Computed values

Calculations on a (0001) film of Mg4PdAu2 (about 15 Å thick (on the ordered crystal's own axes)) with HSE06 yield a calculated Eg of 0.00 eV. Calculations on the (101) surface plane of tetragonal MgGa₂Te₄ in I4̄2m (21.4 Å film) with PBEsol yield a calculated Eg of 0.85 eV. Calculations on Rb2NaRhBr6 in P-3m1 with HSE06 yield a calculated Eg of 3.16 eV. Calculations on the (110) surface of Ta5Mo3 in P4/mmm (4.5 Å film) with r2SCAN yield a calculated Eg of 0.00 eV. With HSE12s, we obtain for the (110) surface plane of tetragonal MgSc₅Pt₄ in P4/mmm (9.4 Å film) a calculated Eg of 0.00 eV. With HSE06, we obtain for PtCu6 in I4/mmm a calculated Eg of 0.00 eV. With optPBE-vdW, we obtain for the (010) surface plane of orthorhombic Ta₂MoN₃ in Pmc2₁ (8.9 Å film) a calculated Eg of 0.00 eV. Calculations on the (112̄0) surface plane of rhombohedral MgHg₃Te₄ in R3m (4.6 Å film) with HSEsol yield a calculated Eg of 2.24 eV. With r2SCAN, we obtain for a (100)-cut slab of BaCaZn (about 14 Å thick (on the ordered crystal's own axes)) a calculated Eg of 0.00 eV. Calculations on the (10-11) surface of AuCu2Sn4 in R-3m (11.2 Å film) with optB88-vdW yield a calculated Eg of 0.00 eV. Calculations on the (101̄0) surface plane of rhombohedral CdSnCl₆ in R3̄ (9.0 Å film) with HSE12 yield a calculated Eg of 3.19 eV. Calculations on monoclinic Tl₂SnF₂Br₄ in C2/m with r2SCAN+rVV10 yield a calculated Eg of 2.56 eV. With PBEsol, we obtain for the (100) surface plane of tetragonal Na₄OI₂ in I4/mmm (9.3 Å film) a calculated Eg of 2.18 eV. Calculations on orthorhombic BaHfS₃ in Cmcm with HISS yield a calculated Eg of 1.58 eV. With HSE06, we obtain for the (010) surface of IrCo5Al6 in Cmmm (18.2 Å film) a calculated Eg of 0.00 eV. Calculations on the (001) surface of RuAs3 in P-1 (3.9 Å film) with HSE06 yield a calculated Eg of 0.00 eV.